First-principles data

formula & symmetry & case & method & remark & result \\
\hline
Ca2SiGeO6 & Fm-3m & - & PBEsol & - & εs 29.8 \\
NbRu₃Si₂ & P4/mmm & - & LDA & doubtful & near-Fermi-level density of states (DOS, window half-width ≈ 0.4 eV) 0.560 states/eV per atom \\
AgGeSc & P6̄m2 & (112̄0) slab, slab thickness = 6.5 Å & optPBE-vdW & doubtful: it includes the strain energy of another functional's geometry & γ_surf 1.19 J m-2 \\
MoN₃Ta₂ & P6̄m2 & P_N defect (next to 6 Ta), 1/12 substitution & mBEEF & doubtful: it includes the strain energy of another functional's geometry & substitution energy 2.97 eV \\